First-principles data

With r2SCAN, we obtain for Cs₂MoO₂S₂ (space group C2/c) (-3.6% biaxial strain parallel to (001), zero out-of-plane strain) an energy difference ΔE with respect to the unstrained lattice of 11.15 meV atom⁻¹ and a mean in-plane stress (negative in compression) of -1.910 GPa.
Calculations on wurtzite-derived Mg2SbN3 (space group Cmc21) (-2.4% uniaxial strain along [001]) with PBEsol yield an energy difference ΔE with respect to the unstrained lattice of 3.179 meV atom⁻¹ and an axial stress under uniaxial loading (tensile positive) of -2.893 GPa.
Calculations on CuBC₄N₄ (space group P4̄3m) ((111) biaxial strain, ε = +1.2%) with PET-OMAD-S (machine-learned potential) yield an energy difference ΔE with respect to the unstrained lattice of 0.336 meV atom⁻¹ and a mean in-plane stress (negative in compression) of 0.529 GPa.
Calculations on GeSiO4 (space group Cmmm) (-2% biaxial strain in the (001) plane) with PBEsol yield an energy difference ΔE with respect to the unstrained lattice of 10.89 meV atom⁻¹ and a mean in-plane stress (negative in compression) of -10.04 GPa.
Calculations on AlB₃P₂As₂ (space group P3m1) ((0001) biaxial strain, ε = -1%) with GFN1-xTB (tight binding) yield an energy difference ΔE with respect to the unstrained lattice of 2.711 meV atom⁻¹ and a mean in-plane stress (negative in compression) of -2.953 GPa.
With r2SCAN, we obtain for ZnSnP₂ (space group P4̄m2) ((001) biaxial strain, ε = -2%) an energy difference ΔE with respect to the unstrained lattice of 7.053 meV atom⁻¹ and a mean in-plane stress (negative in compression) of -2.498 GPa.
With PET-OMAD-S (machine-learned potential), we obtain for orthorhombic MgSiN₂ (space group Pna2₁) (+1.6% biaxial strain parallel to (001), zero out-of-plane strain) an energy difference ΔE with respect to the unstrained lattice of 7.222 meV atom⁻¹ and a mean in-plane stress (negative in compression) of 6.556 GPa.
With PET-OMat-S (machine-learned potential), we obtain for ilmenite-type MgGeO₃ (+1% uniaxial deformation along [0001]) an energy difference ΔE with respect to the unstrained lattice of 0.781 meV atom⁻¹ and an axial stress under uniaxial loading (tensile positive) of 2.476 GPa.
Calculations on Rb₂OsO₂F₄ (space group C2/m) (under +0.75% shear between [010] and [100]) with SevenNet-l3i5 (machine-learned potential) yield an energy difference ΔE with respect to the unstrained lattice of 0.033 meV atom⁻¹ and a shearing stress of 0.082 GPa.
Calculations on K₂YBiS₄ (space group P2/m) (+2.25% uniaxial deformation along [100]) with r2SCAN+D3(BJ) yield an energy difference ΔE with respect to the unstrained lattice of 3.149 meV atom⁻¹ and an axial stress under uniaxial loading (tensile positive) of 1.735 GPa.
Calculations on BaLaAu2Sn2 (space group P-3m1) (+1% uniaxial strain along [0001]) with SevenNet-0 (machine-learned potential) yield an energy difference ΔE with respect to the unstrained lattice of 0.226 meV atom⁻¹ and an axial stress under uniaxial loading (tensile positive) of 0.245 GPa.
With PET-OMAD-S+D3(BJ) (machine-learned potential), we obtain for HgSe (space group Pnma) ((100) biaxial strain, ε = -0.75%) (remark: doubtful: it relaxed to a cell whose proportions differ from the given one's by over 8%) an energy difference ΔE with respect to the unstrained lattice of 0.543 meV atom⁻¹ and a mean in-plane stress (negative in compression) of -0.465 GPa.
Calculations on ScSbSe₃ (space group P2₁/m) (+2% uniaxial deformation along [100]) with rVV10 yield an energy difference ΔE with respect to the unstrained lattice of 2.172 meV atom⁻¹ and an axial stress under uniaxial loading (tensile positive) of 1.274 GPa.
Calculations on Th3P4-type Zr₃N₄ ((001) biaxial strain, ε = +1%) with Hartree-Fock yield an energy difference ΔE with respect to the unstrained lattice of 1.030 meV atom⁻¹ and a mean in-plane stress (negative in compression) of 1.695 GPa.
Calculations on ScAl₃N₄ (space group R3m) ((0001) biaxial strain, ε = +1.5%) with r2SCAN yield an energy difference ΔE with respect to the unstrained lattice of 6.589 meV atom⁻¹ and a mean in-plane stress (negative in compression) of 6.026 GPa.
With PBEsol, we obtain for InAl₄P₅ (space group Imm2) (under +4.5% shear between [100] and [001]) an energy difference ΔE with respect to the unstrained lattice of 7.485 meV atom⁻¹ and a shearing stress of 2.499 GPa.
With PET-OMAD-S (machine-learned potential), we obtain for Mo₃WO₁₂ (space group P1) ((001) biaxial strain, ε = +1.5%) an energy difference ΔE with respect to the unstrained lattice of 0.884 meV atom⁻¹ and a mean in-plane stress (negative in compression) of 0.602 GPa.
Calculations on InGa2P3 (space group I-4m2) (+2.4% biaxial strain in the (001) plane) with GFN1-xTB (tight binding) yield an energy difference ΔE with respect to the unstrained lattice of 7.956 meV atom⁻¹ and a mean in-plane stress (negative in compression) of 2.209 GPa.
With r2SCAN, we obtain for InAlSb₂ (space group P4̄m2) ((001) biaxial strain, ε = -0.8%) an energy difference ΔE with respect to the unstrained lattice of 0.988 meV atom⁻¹ and a mean in-plane stress (negative in compression) of -0.617 GPa.
Calculations on InAl5AsSb5 (space group P3m1) (+1.5% biaxial strain in the (11-20) plane) with PET-MAD-S 1.6 (machine-learned potential) yield an energy difference ΔE with respect to the unstrained lattice of 4.096 meV atom⁻¹ and a mean in-plane stress (negative in compression) of 1.483 GPa.
Calculations on pyrite-type SnO₂ (space group Pa3̄) (-0.5% uniaxial deformation along [111]) with rigid-ion Morse (force field) yield an energy difference ΔE with respect to the unstrained lattice of 0.275 meV atom⁻¹ and an axial stress under uniaxial loading (tensile positive) of -1.576 GPa.
With MS1, we obtain for wurtzite GaAs (space group P63mc) (-0.5% biaxial strain in the (11-20) plane) an energy difference ΔE with respect to the unstrained lattice of 0.518 meV atom⁻¹ and a mean in-plane stress (negative in compression) of -0.807 GPa.
Calculations on Cd5SSeTe3 (space group R3m) (-1.6% uniaxial strain along [0001]) with Stillinger-Weber (force field) yield an energy difference ΔE with respect to the unstrained lattice of 1.783 meV atom⁻¹ and an axial stress under uniaxial loading (tensile positive) of -1.157 GPa.
With MEAM (force field), we obtain for 33R-SiC (space group R3m) ((0001) biaxial strain, ε = -1.5%) an energy difference ΔE with respect to the unstrained lattice of 8.544 meV atom⁻¹ and a mean in-plane stress (negative in compression) of -8.892 GPa.